Calculated properties

compound & method & remark & result \\
\hline
cubic Laves phase YNi$_{2}$(111)/cementite-type Cr$_{3}$C(010) stack & r2SCAN+rVV10 & - & work of separation 4.24 J/m²; shortest distance across 2.28 Å; contact potential -1.06 eV \\
P63mc CdS(10-10) on P63mc InN(0001)A & r2SCAN+rVV10 & - & work of separation 1.11 J/m²; shortest distance across 1.69 Å \\
Fm-3m Ag(110) on I-42m Ag2BaGeS4(110), fit 2 & r2SCAN+rVV10 & this method failed a lab check: work of separation & work of separation 1.24 J/m² \\
RbLaS2(0001) (R-3m) grown on Al2O3(0001) (R-3c), fit 2 & r2SCAN+rVV10 & - & work of separation 0.528 J/m²; shortest distance across 2.44 Å; interface dipole -2.77 eV \\